F-precovered Ru(0001) (11.8 F per nm²) with adsorbed RuOF<sub>4</sub> (cell cross-section 1.02 nm^2) was studied in rev-vdW-DF2, where its d(Ru–F) in the adsorbate equals 1.85 Å and its d(Ru–O) in the adsorbate equals 1.62 Å.